DFT results

silver aluminum hafnium selenide AgAlHfSe<sub>4</sub> (No. 82)
functional: SCAN
calculated smallest direct gap: 2.392 eV

B<sub>5</sub>AlN<sub>4</sub>P<sub>2</sub> (No. 146), -0.5% (0001) biaxial strain
functional: TASK
calculated smallest direct gap: 3.182 eV

sodium aluminum selenide NaAlSe<sub>2</sub> (No. 122), -1.6% [110] uniaxial strain
functional: HSE06
calculated smallest direct gap: 3.725 eV
hole mass (harmonic mean over directions): 0.621 m_e
energy relative to the unstrained cell: 0.425 meV/atom
uniaxial stress, positive in tension: -0.324 GPa

potassium silver rhodium chloride K<sub>2</sub>AgRhCl<sub>6</sub> (No. 225)
functional: SCAN
calculated smallest direct gap: 1.224 eV

SrZn5Se6 (C2/m)
functional: HSE06
calculated smallest direct gap: 2.052 eV

ordered Mg<sub>0.5</sub>Hg<sub>0.5</sub>S (No. 8), +2% (001) biaxial strain
functional: r2SCANh
calculated smallest direct gap: 2.014 eV

C10H15N3O8 (P1)
functional: vdW-DF2
calculated smallest direct gap: 4.117 eV

barium calcium uranium oxide Ba<sub>2</sub>CaUO<sub>6</sub> (No. 225)
functional: r2SCAN0
calculated smallest direct gap: 5.207 eV

GeSi<sub>5</sub> (No. 21), biaxially strained by +3% in the (001) plane, cell otherwise fixed
functional: HSE06
calculated smallest direct gap: 1.044 eV
hole mass (harmonic mean over directions): 0.198 m_e
energy relative to the unstrained cell: 23.72 meV/atom
mean in-plane stress, positive in tension: 5.909 GPa

ordered GeSe<sub>0.5</sub>Te<sub>0.5</sub> (No. 8), +3% (001) biaxial strain
functional: PBEsol
remark: doubtful: the gap is so narrow that the bands may be crossed or inverted
calculated smallest direct gap: 0.452 eV

zirconium tin platinum sulfide ZrSnPtS<sub>6</sub> (No. 156), +0.5% (0001) biaxial strain
functional: LDA
calculated smallest direct gap: 1.198 eV

SnC (tin monocarbide) (No. 194)
functional: GW (G0W0@r2SCAN)
calculated smallest direct gap: 0.434 eV

sodium gold hafnium telluride NaAu<sub>3</sub>HfTe<sub>4</sub> (No. 215), +3.6% (001) biaxial strain
functional: r2SCANh
calculated smallest direct gap: 1.500 eV

BaPb4Se5 (Immm)
functional: sX-LDA
calculated smallest direct gap: 1.289 eV

RbK4CuAs2 (R-3m)
functional: r2SCAN0
calculated smallest direct gap: 2.450 eV

Bi2YInO6 (Pc)
functional: r2SCANh
calculated smallest direct gap: 4.294 eV